Simulation summary

Ba4CrO5 in Cmcm by r²SCAN+U => volume per atom 20 Å³/atom
LiAlC$_2$N$_4$ in C2/m by r2SCAN meta-GGA => E$_f$ -0.6 eV per atom
Pt$_2$PdS$_6$ in P-31m by HSE06 hybrid DFT => calculated electronic band gap 0.6 eV
TaNaO$_3$ in Im-3 by r2SCAN meta-GGA => crystallographic density D$_x$ 7.09 g/cm^3, energy relative to competing phases -54 meV per atom, atomization energy per atom 6.41 eV per atom; vs experiment: TaNaO3 (perovskite type, Pnma): density = 7.119 g/cm³ (X-ray cell volume)
ScPtP in P63/mmc by r2SCAN meta-GGA => E$_f$ -1.3 eV per atom
AgNaF$_2$ in P6$_3$/mmc by r²SCAN+U => net magnetization 0.0 μ_B/atom
layered perovskite RuSr$_2$O$_4$, double counting: following, kelvin: 600 by PBEsol+DMFT at 600 K => DMFT magnetic-ion character of the band-edge states (lesser of the two edge values, 0 if there is no gap or a broad band defines it) 0.0 %
KMnO₂ in C2/m by r²SCANh => calculated electronic band gap 3.4 eV
Fe$_2$CeCP in Cmcm by r2SCAN meta-GGA => crystallographic density D$_x$ 7.09 g/cm^3, energy relative to competing phases 144 meV per atom, atomization energy per atom 5.42 eV per atom, DOS at E$_F$ 0.96 per eV per atom
RuMnBiO$_6$ in P4$_2$nm by r2SCAN meta-GGA => E$_f$ -1.4 eV per atom
KNaPtAs2 in P-1 by r2SCAN meta-GGA => calculated electronic band gap 0.3 eV
Ce2Co5B2 in R-3m by r2SCAN meta-GGA => max. atomic moment 1.14 μB, saturation magnetic polarisation J$_s$ 0.06 T, abs((N_↑ − N_↓)/(N_↑ + N_↓)) at E$_F$ 11 %
AgRb$_2$PS$_4$ in Ibam by r²SCAN+rVV10 => net magnetization 0.0 μ_B/atom
Cd3TeO6 in P21/c by an optimally tuned hybrid with spin-orbit coupling => calculated electronic band gap 2.9 eV
Mg$_3$Lu in Pm-3m by r2SCAN meta-GGA => volume per atom 24 Å³/atom
Tl3AsSe3 in R3m, no spin by GGA-PBE => calculated electronic band gap 0.9 eV; vs experiment: Tl3AsSe3 (R3m): band gap = 1.3 eV
CuMn$_2$KP$_2$ in I4/mmm by r2SCAN meta-GGA => net magnetization 0.0 μ_B/atom
CoCuK$_2$O$_4$ in I-4 by r2SCAN meta-GGA => net magnetization 0.5 μ_B/atom
MgB$_2$O$_4$ in I-4 by r2SCAN meta-GGA => E$_f$ -2.7 eV per atom
V2GaC in P63/mmc by PBEsol, fully quasi-harmonic => direction-averaged CLTE (PBEsol, full QHA, T = 300 K) 7.4 ppm/K
Y3AgGeS7 in P63 by HSE06 hybrid DFT => net magnetization 0.0 μ_B/atom
CsMnFeSe3 in C2221 by HSE06 hybrid DFT => calculated E$_g$ (direct) 1.85 eV
AlLiO$_2$ in P4$_1$2$_1$2 by evGW0 from r²SCAN => E$_g$^dir (evGW₀) 8.62 eV
NbLi$_6$RbO$_6$ in R-3m by r2SCAN meta-GGA => net magnetization 0.0 μ_B/atom